Computed values

At the r²SCAN with independent particles and r²SCAN's gap level, Cs2NaSb (No. 194) (gap: own, wavelength: 589, thickness: 500) shows an independent-particle electronic dielectric constant of 6.97.
At the r²SCAN+rVV10 with independent particles and HSE06's gap level, gallium(II) sulfide (No. 12) (gap: HSE06, wavelength: 589, thickness: 500) shows an independent-particle electronic dielectric constant of 5.97. Measurements on GaS (hexagonal, P63/mmc) find an electronic permittivity of 5.3 (along c).
According to r²SCAN+rVV10 with independent particles and HSE06's gap, C3N4 (P-6m2) has an independent-particle electronic dielectric constant of 4.49, a Vd of 20.2, a theoretical maximum solar cell efficiency for a film 500 nm thick of 3.3 % and an α at λ = 589 nm of 0.00 per μm.
At the an independent-particle absorption spectrum (r²SCAN, shifted to HSE06's gap) level, ScGaP2 (No. 160) shows an independent-particle electronic dielectric constant of 11.80, an independent-particle birefringence Δn in the long-wavelength limit of 0.037, a static refractive index in the independent-particle approximation of 3.43, a spread in the absorption edge across light polarizations of 0.22 eV and a theoretical energy of the absorption threshold above the fundamental gap of 1.24 eV.
According to r²SCAN with independent particles and HSE06's gap, Cd(HCO2)(OH) (No. 31) (gap: HSE06, wavelength: 589, thickness: 500) has an independent-particle electronic dielectric constant of 2.86.
At the r²SCAN with independent particles and HSE06's gap level, CsSnP (No. 156) (gap: HSE06, wavelength: 589, thickness: 500) shows an independent-particle electronic dielectric constant of 8.73.
According to an independent-particle absorption spectrum (r²SCAN, shifted to HSE06's gap), MgB2C2 (No. 164) has an independent-particle electronic dielectric constant of 7.03, an independent-particle birefringence Δn in the long-wavelength limit of 0.486, a static refractive index in the independent-particle approximation of 2.65, a Vd of 21.8, a spread in the absorption edge across light polarizations of 0.77 eV and a theoretical energy of the absorption threshold above the fundamental gap of 1.30 eV.
At the r²SCAN+D4 with independent particles and HSE06's gap level, WS2 (R-3m) (gap: HSE06, wavelength: 589, thickness: 500) shows an independent-particle electronic dielectric constant of 10.27. Experiment gives WS2 (3R, R3m) an electronic permittivity of 6.8 (along c, from reflectance at 0.83 um, at liquid-nitrogen temperature).
At the an independent-particle absorption spectrum (r²SCAN, shifted to HSE06's gap) level, InSiTe3 (No. 162) shows an independent-particle electronic dielectric constant of 11.72, a spread in the absorption edge across light polarizations of 0.05 eV and a theoretical energy of the absorption threshold above the fundamental gap of 0.65 eV.
According to r²SCAN with independent particles and vdW-DF-cx's gap, BaHgTeS (Cmc21) has an independent-particle electronic dielectric constant of 9.49 and a spread in the absorption edge across light polarizations of 0.59 eV.
At the r²SCAN+rVV10 with independent particles and HSE06's gap level, KBr2Cl (No. 10) (gap: HSE06, wavelength: 589, thickness: 500) shows an independent-particle electronic dielectric constant of 4.12.
According to r²SCAN with independent particles and HSE06's gap, mercury titanate (No. 161) has an independent-particle electronic dielectric constant of 6.24, a Vd of 14.0, a spread in the absorption edge across light polarizations of 0.08 eV, a theoretical maximum solar cell efficiency for a film 500 nm thick of 2.1 % and an α at λ = 589 nm of 0.00 per μm.
At the r²SCAN+rVV10 with independent particles and HSE06's gap level, LiSrN (P4/nmm) (gap: HSE06, wavelength: 589, thickness: 500) shows an independent-particle electronic dielectric constant of 5.79.
At the r²SCAN+rVV10 with independent particles and HSE06's gap level, LaAgCdAs2 (No. 156) (gap: HSE06, wavelength: 2000, thickness: 500) shows an independent-particle electronic dielectric constant of 14.17.
At the r²SCAN+rVV10 with independent particles and HSE06's gap level, K2CuGaP2 (No. 59) shows an independent-particle electronic dielectric constant of 8.97, a spread in the absorption edge across light polarizations of 1.51 eV, a theoretical maximum solar cell efficiency for a film 500 nm thick of 22.2 % and an α at λ = 589 nm of 4.58 per μm.
At the r²SCAN+rVV10 with independent particles and HSE06's gap level, Ca2Ag2Sn2Te5 (No. 164) (gap: HSE06, wavelength: 589, thickness: 500) shows an independent-particle electronic dielectric constant of 13.03.
At the r²SCAN+rVV10 with independent particles and HSE06's gap level, AuSiP (No. 160) shows an independent-particle electronic dielectric constant of 11.97, a spread in the absorption edge across light polarizations of 0.03 eV, a theoretical maximum solar cell efficiency for a film 500 nm thick of 26.0 % and an α at λ = 589 nm of 16.18 per μm.
At the r²SCAN+rVV10 with independent particles and HSE06's gap level, Br3F (No. 8) shows an independent-particle electronic dielectric constant of 4.70, a Vd of 10.5, a spread in the absorption edge across light polarizations of 0.50 eV, a theoretical maximum solar cell efficiency for a film 500 nm thick of 3.3 % and an α at λ = 589 nm of 0.00 per μm.
At the r²SCAN with independent particles and HSE06's gap level, KAsP2O8 (P-3) shows an independent-particle electronic dielectric constant of 2.68, a Vd of 55.1, a spread in the absorption edge across light polarizations of 0.16 eV and an α at λ = 589 nm of 0.00 per μm.
According to r²SCAN with independent particles and r²SCAN's gap, SrMgSi (No. 62) has an independent-particle electronic dielectric constant of 16.61 and a spread in the absorption edge across light polarizations of 0.76 eV.
According to r²SCAN with independent particles and G0W0's gap, ordered Sr0.5Ca0.5Al2Se4 (No. 89) has an independent-particle electronic dielectric constant of 4.81, a Vd of 23.9, a spread in the absorption edge across light polarizations of 0.05 eV and an α at λ = 230 nm of 17.30 per μm.
At the r²SCAN+rVV10 with independent particles and r²SCAN+rVV10's gap level, Mg2HgTe3 (P3m1) shows an independent-particle electronic dielectric constant of 7.42 and a spread in the absorption edge across light polarizations of 0.36 eV.
According to r²SCAN with independent particles and HSE06's gap, antifluorite rubidium telluride has an independent-particle electronic dielectric constant of 3.44, a Vd of 7.8, a spread in the absorption edge across light polarizations of 0.00 eV, a theoretical maximum solar cell efficiency for a film 500 nm thick of 5.6 % and an α at λ = 589 nm of 0.00 per μm.
At the r²SCAN with independent particles and HSE06's gap level, MgNiO3 (No. 148) (gap: HSE06, wavelength: 589, thickness: 500) shows an independent-particle electronic dielectric constant of 6.60.